First-principles data

HfSSe, neutral antisite selenium on the hafnium sublattice (next to 2 S and 4 Se) in a sheet, 36-atom supercell, referenced to the pure elements by DFT-PBEsol → formation energy 5.01 eV
ScAgGa [P31m, #157], neutral vacancy on the gallium sublattice, 27-atom supercell, referenced to the pure elements by DFT-PBEsol → formation energy 2.24 eV
NbRhP [Pnma], neutral P-on-Nb antisite, 24-atom cell, from the pure elements by DFT-PBEsol → formation energy 2.18 eV
ordered Mg$_{0.4}$Hg$_{0.2}$Zn$_{0.4}$Se [Cm, #8], neutral interstitial oxygen, 30-atom supercell, referenced to the pure elements by SOGGA (remark: doubtful: it includes the strain energy of another functional's geometry) → formation energy -0.68 eV
Hf2Zr2Co2In5 [P2/m], neutral Zr interstitial, 33-atom cell, from the pure elements by r2SCAN+rVV10 (remark: doubtful: it includes the strain energy of another functional's geometry) → formation energy 2.62 eV
MgYAgCu [F-43m], neutral Mg vacancy, 32-atom cell, from the pure elements by DFT-PBEsol (remark: doubtful) → formation energy 2.01 eV
SnWMoS$_6$, neutral antisite tin on the sulfur sublattice (next to 2 Mo and 1 W) in a sheet, 27-atom supercell, referenced to the pure elements by LAK (remark: doubtful: it includes the strain energy of another functional's geometry) → formation energy 2.46 eV
ordered In$_{0.25}$Ga$_{0.75}$N [Pmm2, #25], neutral antisite gallium on the indium sublattice, 32-atom supercell, referenced to the pure elements by DFT (LDA) (remark: doubtful: it includes the strain energy of another functional's geometry) → formation energy -1.14 eV
Ca$_2$Cu$_3$AlGe$_4$ [P-4m2, #115], neutral antisite copper on the germanium sublattice (site 1 of 3), 30-atom supercell, referenced to the pure elements by DFT (r2SCAN) → formation energy 0.35 eV
Ta$_2$NbSi$_3$C$_6$ [P3m1, #156], neutral antisite niobium on the silicon sublattice (site 1 of 3), 36-atom supercell, referenced to the pure elements by r2SCAN+SOC (remark: doubtful: it includes the strain energy of another functional's geometry) → formation energy 0.83 eV
CaLaInSn [F-43m, #216], neutral antisite tin on the calcium sublattice, 32-atom supercell, referenced to the pure elements by PET-MAD-S 1.6 (machine-learned potential) → formation energy 1.09 eV
NbCo$_4$Ag [F-43m, #216], neutral antisite niobium on the cobalt sublattice, 24-atom supercell, referenced to the pure elements by hybrid DFT (HSE06) (remark: doubtful: it includes the strain energy of another functional's geometry) → formation energy 0.82 eV